{"formula": "orthorhombic CaO₃Sn", "case": "(100) slab, 8.5 Å thick film", "xc": "N12", "remark": "doubtful: it includes the strain energy of another functional's geometry", "surface energy [J/m2]": 1.27}
{"formula": "Al₂As₃In₂P", "sg": "Cmm2, no. 35", "xc": "DFT (PBEsol)", "mean electron mass [m_e]": 0.08}
{"formula": "stannite-type Cu₂Se₄SnZn", "case": "Mg_Cu, 1 in every 8 substituted", "xc": "HSE06 hybrid DFT", "calculated gap between filled and empty levels [eV]": 0.000}
{"formula": "Sr2CuP2O8", "sg": "C2/m", "case": "(001) surface, 6.3 Å film", "xc": "PBEsol+DMFT", "remark": "not the ground state", "calculated band gap [eV]": 3.75}